At the PBEsol level, a neutral Rh-site vacancy in Ge4 Ni3 Rh1 [Pm, monoclinic] (simulation box of 32 atoms) shows an electronic DOS in a window of about ±0.4 eV centered on the Fermi energy of 0.328 states/eV per atom.

According to r²SCAN+rVV10, Nb substituting for W (next to 6 Te) in W2Mo2STe7 [P3m1] (1 in 6) has a lattice constant a of 3.502 Å, a lattice parameter c of 27.87 Å, a mean distance between the dopant and its 6 nearest neighbours of 2.756 Å and a ΔV/V (per-atom volumes) of 0.288 %.

At the r²SCAN level, a neutral Y interstitial in Y8CoIn3 [P63mc] (24-atom cell) shows a maximum atomic displacement in the host lattice of 1.096 Å.

According to PBEsol, Ti2Ru3Ga [P-3m1] has a K$_{0}$ of 234 GPa.

At the TM level, Ga1 Pt6 Y1 [P4/mmm, tetragonal] shows an electronic DOS in a window of about ±0.4 eV centered on the Fermi energy of 0.594 states/eV per atom.

According to PBEsol, Cs1 F4 In1 K2 [Cm, monoclinic] has a harmonic mean of the directional hole effective masses of 1.626 m_e, a Hill shear modulus of 6.28 GPa, a Young's modulus (Voigt–Reuss–Hill average) of 16.92 GPa, a Γ-point frequency of the computational cell's topmost phonon branch of 280.2 cm-1, an energy relative to the composition-weighted average of Cs$_{3}$InF$_{4}$ and K$_{3}$InF$_{4}$ in their R3m forms of 28.52 meV/atom and a Poisson's ratio from the Hill-averaged bulk and shear moduli of 0.348.

According to PBEsol, the (110) surface of Ta3Pt4 [I4/mmm] (4.7 Å film) (remark: doubtful) has an electronic DOS in a window of about ±0.2 eV centered on the Fermi energy of 0.665 states/eV per atom.

At the MACE-MPA-0 (machine-learned potential) level, a neutral Mg antisite on the Pt site (next to 4 Mg and 8 Pt) in Mg1 Pt2 [I4$_{1}$/amd, tetragonal] (Mg-rich case, periodic cell with 24 atoms) shows a formation energy of -1.73 eV.

At the Stillinger-Weber (force field) level, Cd1 S3 Se1 Te1 Zn4 [C2, monoclinic] shows a Hill shear modulus of 31.29 GPa, a Young's modulus (Voigt–Reuss–Hill average) of 83.01 GPa, a Γ-point frequency of the computational cell's topmost phonon branch of 437.0 cm-1, an energy relative to the composition-weighted average of CdZn$_{4}$Se$_{4}$Te and CdZn$_{4}$S$_{4}$Te in their Imm2 forms of 6.401 meV/atom, a Poisson's ratio from the Hill-averaged bulk and shear moduli of 0.326 and a longitudinal sound velocity v$_{l}$ (polycrystalline) of 5.004 km s⁻¹.

According to r²SCAN, Ag1 B4 Ni7 [Immm, orthorhombic] (closely spaced dopants) has an electronic DOS in a window of about ±0.4 eV centered on the Fermi energy of 0.556 states/eV per atom and a pair interaction energy E$_{int}$ (negative values indicate attraction) of -0.085 eV.

According to MACE-MPA-0 (machine-learned potential), Al2 Ir1 Rh1(110) surface [Fm-3m, cubic] (thickness t = 10.5 Å) has a surface energy σ of 1.89 J/m².

At the PET-OMat-S (machine-learned potential) level, a neutral Na vacancy (11-fold site) in CsNa2Bi [P-3m1] (32-atom cell, from the pure elements) shows a formation energy of 1.06 eV.

According to SCAN+rVV10, Ru substituting for Ta in TaSi2 [P3112] (1 in 9) (remark: doubtful: it includes the strain energy of another functional's geometry) has a substitution energy of 0.42 eV.

At the HISS level, Li1 Nb1 Os1 Sn1(110) surface [F-43m, cubic] (thickness t = 11.1 Å) (remark: doubtful: it includes the strain energy of another functional's geometry) shows a surface energy σ of 2.38 J/m².

At the rVV10 level, Se1 Te3 W2 [Pmc2$_{1}$, orthorhombic] (remark: without LO-TO splitting) shows a highest Γ-point phonon frequency of 249 cm-1.

According to BLYP, the (110) surface of MgAg2Zn [Fm-3m] (11.3 Å film) has an electronic DOS in a window of about ±0.2 eV centered on the Fermi energy of 0.387 states/eV per atom.

According to PET-OMat-S (machine-learned potential), Ge1 Mo1 Si1(110) surface [P4/mmm, tetragonal] (thickness t = 4.6 Å) has a surface energy σ of 1.65 J/m².

At the r²SCAN level, TaRuRhGa [I-4m2] shows a mean atomic volume of 14.7 Å3/atom.

According to HSE06, a neutral O-site vacancy (site 5 of 8) in O5 Sr1 Ti2 [C2, monoclinic] (48-atom supercell, referenced to the pure elements) has a formation energy of 5.52 eV.

At the rVV10 level, Cl replacing Se in Mn1 Se1 [P4/nmm, tetragonal] (substituted fraction x = 1/16) (remark: doubtful: it relaxed to a cell whose proportions differ from the given one's by over 8%) shows an electronic DOS in a window of about ±0.4 eV centered on the Fermi energy of 0.615 states/eV per atom, a total spin moment m$_{s}$ of the cell of 0.000 Bohr magnetons and a max. atomic spin moment m$_{s}$ of 3.689 Bohr magnetons.

At the HSE06 level, La2 Pt1 Sn2(010) surface [C2/m, monoclinic] (thickness t = 4.6 Å) shows a calculated electronic band gap of 0.00 eV.

According to r²SCAN, Al1 B1 Mn1(010) surface [C2/m, monoclinic] (thickness t = 8.7 Å) has a vacuum work function of 4.61 eV.

At the HSEsol level, Ag1 Bi2 Cu1 In2(110) surface [F222, orthorhombic] (thickness t = 7.2 Å) (remark: doubtful: it includes the strain energy of another functional's geometry) shows a surface energy σ of 0.54 J/m².

According to PBEsol, the (010) surface of ScZr5N6 [C2/m] (14.5 Å film) has a surface energy σ of 3.03 J/m².